{"compound": "Fe4Co4PtNi", "space_group": "#38", "system": "-4.5% uniaxial strain along [001]", "method": "DFT-PBEsol", "magnetic moment [μB/atom]": 1.69}